First-principles data

Calculations on Zn2VN3 (zinc vanadium nitride) in No. 36 with r²SCAN shifted to the HSE06 gap yield an index of refraction for a-polarized light (589 nm) of 3.12, a n_b(589 nm) of 2.88 and a RI at 589 nm (along c) of 2.89.

Calculations on TaNbIr2Ge2 (tantalum niobium iridium germanide) in No. 6 with r²SCAN shifted to the HSE06 gap yield a RI at 589 nm (vibration direction 5° from a) of 4.88, a n_b(589 nm) of 4.89 and a principal refractive index at 589 nm (axis nearly normal to the ab plane) of 4.91.

With r²SCAN shifted to the HSE06 gap, we obtain for Zn2SnSiAs4 in No. 82 an ordinary-ray index of refraction at a wavelength of 589 nm of 4.04 and a RI at 589 nm (along c) of 4.10.

With r²SCAN+rVV10 shifted to the HSE06 gap, we obtain for K3BiPu2S6 in C2/m a RI (λ = 589 nm, ⊥ ab plane) of 2.15, a n(589 nm) at 29° from the b axis of 2.35 and a RI at 589 nm (vibration direction 29° from a) of 2.38.